First-principles data

## asymmetric 21.8° grain boundary (1 -5 3)/(1 -17 5) (Σ21) in bcc W
PBEsol results
remark: not checked against measurements
grain-boundary energy γGB: 2.65 J/m^2

## the asymmetric 101° grain boundary (-1 -2 0)/(0 2 1) in C49 ZrSi2
RPBE results
remark: not checked against measurements
grain-boundary energy γGB: 0.82 J/m^2

## (32-51) twin boundary in hafnium with the hexagonal close-packed structure
RPBE results
remark: the same calculation in r2SCAN missed its lab check
grain-boundary energy, γGB: 0.817 J/m^2

## twin boundary on the (21-34) plane of WC-structure WC
PBEsol results
remark: not checked against measurements
grain-boundary energy, γGB: 4.131 J/m^2

## (11-21)[1-100] symmetric tilt grain boundary in AlB2-type TiB2
PBEsol results
remark: not checked against measurements
grain-boundary energy, γGB: 2.759 J/m^2

## the (11-29)[1-100] symmetric tilt grain boundary in hcp Ru
RPBE results
remark: the same calculation in r2SCAN missed its lab check
grain-boundary energy, γGB: 1.956 J/m^2

## fcc copper bicrystal with a Σ5 (210) symmetric tilt boundary, common axis [001]
PBEsol results
remark: the same calculation in r2SCAN missed its lab check
grain-boundary energy, γGB: 1.052 J/m^2

## the Σ3 (110) twist grain boundary in rock-salt MgO
HSE06 results
remark: not checked against measurements
grain-boundary energy, γGB: 2.432 J/m^2

## the (109)[010] symmetric tilt grain boundary in C11b MoSi2
PBEsol results
remark: not checked against measurements
grain-boundary energy, γGB: 1.966 J/m^2

## asymmetric 27.8° grain boundary (2 -8 7)/(-10 4 1) (Σ13) in bcc Mo
PBEsol results
remark: not checked against measurements
grain-boundary energy γGB: 2.1 J/m^2

## twin boundary with (433) boundary plane in WSi2 (C11b structure)
r2SCAN results
remark: not checked against measurements
grain-boundary energy, γGB: 1.852 J/m^2
ΔV/A: 0.25 Å

## Σ37 (610)[001] symmetric tilt grain boundary in diamond-cubic Ge
PBEsol results
remark: not checked against measurements; may depend on the cell's size
grain-boundary energy, γGB: 0.509 J/m^2

## Σ11 (441)/(-2-25)[1-10] asymmetric tilt grain boundary in fcc Ir
r2SCAN results
remark: this method missed its lab check
grain-boundary energy γGB: 1.451 J/m^2
ΔV/A: 0.26 Å

## the Σ5 (001) twist grain boundary in rock-salt TiN
r2SCAN results
remark: not checked against measurements
grain-boundary energy γGB: 2.335 J/m^2
ΔV/A: 0.51 Å

## asymmetric (1 0 1)/(1 1 -2) GB (θ = 90°) in RhSi with the MnP structure
RPBE results
remark: not checked against measurements
grain-boundary energy γGB: 0.82 J/m^2

## Σ3 (11-1)/(-1-15)[1-10] asymmetric tilt grain boundary in fluorite NiSi2
r2SCAN results
remark: not checked against measurements
grain-boundary energy γGB: 0.594 J/m^2
ΔV/A: 0.10 Å

## the asymmetric 43.2° grain boundary (5 -8 4)/(-10 -2 1) (Σ35) in L12 Zr3Al
RPBE results
remark: not checked against measurements
grain-boundary energy γGB: 0.94 J/m^2

## Σ = 3 asymmetrical [1-10] tilt boundary (110)/(114) in b.c.c. iron
PBEsol results
remark: the same calculation in r2SCAN missed its lab check; a lower structure may exist; the boundary has opposed moments
grain-boundary energy, γGB: 1.683 J/m^2

## asymmetric 43.1° grain boundary (3 -15 5)/(13 -9 3) (Σ37) in CsCl-type RuAl
r2SCAN results
remark: not checked against measurements
grain-boundary energy γGB: 1.73 J/m^2

## (21-34) twin boundary in zirconium with the hexagonal close-packed structure
RPBE results
remark: the same calculation in r2SCAN missed its lab check; may depend on the cell's size; the boundary is a wide layer
grain-boundary energy, γGB: 0.627 J/m^2

## the Σ9 (114)[1-10] symmetric tilt grain boundary in L12 Al3Sc
RPBE results
remark: not checked against measurements
grain-boundary energy, γGB: 0.731 J/m^2

## the asymmetric 48.2° grain boundary (5 -7 1)/(-1 -1 1) (Σ15) in fcc Al
PBEsol results
remark: not checked against measurements; sensitive to the k-points
grain-boundary energy γGB: 0.51 J/m^2

## (101) twin grain boundary in monoclinic ZrO2
r2SCAN results
remark: not checked against measurements; a lower structure may exist
grain-boundary energy, γGB: 0.550 J/m^2
ΔV/A: 0.10 Å

## the Σ59 (7-13)[11-2] symmetric tilt grain boundary in diamond-cubic Si
HSE06 results
remark: not checked against measurements
grain-boundary energy, γGB: 0.760 J/m^2